Simulation summary

r2SCAN+rVV10 gives K2CaCeTe4 (No. 10) a formation energy of -1.5 eV/atom. r2SCAN gives Ca5YPd6 (Cmmm) a formation energy of -0.7 eV/atom.